Simulation summary

| Compound | System | Functional | Result |
|---|---|---|---|
| gaseous Se(OH)(OEt)⁻ | doublet, anion of: ethoxo(hydroxo)selenium | ωB97X-D3(BJ) | zero-point energy 2.229 eV |
| gaseous B(SiH3)3⁻ | doublet, anion of: tris(silyl)borane | ωB97X-D3(BJ) | zero-point energy 2.097 eV |
| gaseous MoFCl5⁻ | doublet, anion of: pentachlorofluoromolybdenum | ωB97X-D3(BJ) | zero-point energy 0.234 eV; lowest harmonic vibrational wavenumber 77 cm⁻¹; highest harmonic vibrational frequency 656 cm⁻¹ |
| gaseous TaCl5(NMe3) | name: pentachloro(trimethylamine)tantalum | ωB97X-D3(BJ) | zero-point energy 3.605 eV |